Simulation summary

Compound; Case; Method; Remark; Result
indium gallium oxide (amorphous, 2 In per 1 Ga); "Ga atom (with a share of the trapped electrons; neighbours O at 1.88, 1.90 and 1.94 Å; nearest metal Ga at 2.55 Å; 1.68 Å from the defect) at an O vacancy (charge 0; the missing O was bonded to 2 In and 2 Ga; nearest metals Ga at 1.6 Å, Ga at 1.7 Å, In at 2.6 Å, In at 2.8 Å and Ga at 3.4 Å)"; LAK on r²SCAN geometries; "such values missed their lab check; a learned potential made the glass; includes a lasting rearrangement of the glass; the sign means little, as η is near 1"; "⁷¹Ga QCC (C_Q) -18.9 MHz; asymmetry η_Q of the quadrupole coupling tensor 0.95"
the reaction Al(C2H5)3* → Al(C2H5)2* + C2H5* on Al/Ir-terminated IrAl(110) precovered with 15.6 Ir per nm²; 1.02 nm² cell; rev-vdW-DF2; "this method missed its lab check on clean surfaces' barriers; a bond is so stretched that an adsorbate may be little more than its pieces; an adsorbed state may be short-lived; it may split as it lands; no saddle, as the path falls straight to the products"; barrier along the proposed path, relative to the adsorbed reactant 0.05 eV